First-principles data

PET-OMAD-S (machine-learned potential) gives Ti4GaGeN2 [P-6m2] an elastic stiffness c44 of 120.5 GPa, a Poisson's ratio from the Hill-averaged bulk and shear moduli of 0.241, a speed of sound (longitudinal, polycrystalline) of 6.911 km/s, a polycrystalline transverse sound velocity of 4.036 km/s and an elastic Debye temperature θ_D of 573.4 K. PBEsol gives Al4InN2P3 [R3m] an elastic stiffness c44 of 39.44 GPa, a Poisson's ratio from the Hill-averaged bulk and shear moduli of 0.308, a hardness (Vickers, empirical estimate) of 6.826 GPa, a speed of sound (longitudinal, polycrystalline) of 7.002 km/s, a polycrystalline transverse sound velocity of 3.687 km/s and an elastic Debye temperature θ_D of 475.9 K. SevenNet-0 (machine-learned potential) gives W4Mn [I4/m] an elastic stiffness c44 of 50.11 GPa, a Poisson's ratio from the Hill-averaged bulk and shear moduli of 0.430, a speed of sound (longitudinal, polycrystalline) of 4.544 km/s, a polycrystalline transverse sound velocity of 1.589 km/s and an elastic Debye temperature θ_D of 216.4 K. SevenNet-l3i5 (machine-learned potential) predicts that V4AlC2P [P-6m2] has an elastic stiffness c44 of 80.67 GPa, a Poisson's ratio from the Hill-averaged bulk and shear moduli of 0.334, a speed of sound (longitudinal, polycrystalline) of 7.087 km/s, a polycrystalline transverse sound velocity of 3.537 km/s and an elastic Debye temperature θ_D of 523.1 K. PET-OMat-S (machine-learned potential) gives Ni2PdCoFe4 [I4mm] an elastic stiffness c44 of 106.6 GPa, a Poisson's ratio from the Hill-averaged bulk and shear moduli of 0.315, a speed of sound (longitudinal, polycrystalline) of 5.350 km/s, a polycrystalline transverse sound velocity of 2.783 km/s and an elastic Debye temperature θ_D of 406.2 K. PET-OMat-S (machine-learned potential) gives NiSr4S6 [R-3c] an elastic stiffness c44 of 21.33 GPa, a highest zone-center phonon frequency of the computed cell of 278.7 cm⁻¹, a Poisson's ratio from the Hill-averaged bulk and shear moduli of 0.276, a speed of sound (longitudinal, polycrystalline) of 4.447 km/s, a polycrystalline transverse sound velocity of 2.472 km/s and an elastic Debye temperature θ_D of 284.4 K. EAM (force field) gives Ni7Pd [R-3m] an elastic stiffness c44 of 61.01 GPa and a Poisson's ratio from the Hill-averaged bulk and shear moduli of 0.315. PET-OMAD-S (machine-learned potential) gives SnGaHf4N2 [P-6m2] an elastic stiffness c44 of 94.30 GPa, a Poisson's ratio from the Hill-averaged bulk and shear moduli of 0.281, a speed of sound (longitudinal, polycrystalline) of 4.537 km/s, a polycrystalline transverse sound velocity of 2.503 km/s and an elastic Debye temperature θ_D of 331.4 K. PET-OMAD-S (machine-learned potential) predicts that LuNa3Cl6 [R-3] has an elastic stiffness c44 of 12.55 GPa, a Poisson's ratio from the Hill-averaged bulk and shear moduli of 0.316, a speed of sound (longitudinal, polycrystalline) of 3.620 km/s, a polycrystalline transverse sound velocity of 1.878 km/s and an elastic Debye temperature θ_D of 212.2 K. PET-MAD-S 1.6 (machine-learned potential) predicts that Ru3RhPt [P3m1] has an elastic stiffness c44 of 100.0 GPa and a Poisson's ratio from the Hill-averaged bulk and shear moduli of 0.304. SevenNet-0 (machine-learned potential) gives La3Ni7Cu2 [C2/m] an elastic stiffness c44 of 24.20 GPa, a Poisson's ratio from the Hill-averaged bulk and shear moduli of 0.383, a speed of sound (longitudinal, polycrystalline) of 4.201 km/s, a polycrystalline transverse sound velocity of 1.833 km/s and an elastic Debye temperature θ_D of 246.6 K. r2SCAN gives CrLa3O [Pm-3m] an elastic stiffness c44 of 21.32 GPa, a largest atomic spin magnetic moment of 4.049 μ_B, a Poisson's ratio from the Hill-averaged bulk and shear moduli of 0.330, a speed of sound (longitudinal, polycrystalline) of 3.838 km/s, a polycrystalline transverse sound velocity of 1.935 km/s and an elastic Debye temperature θ_D of 218.0 K.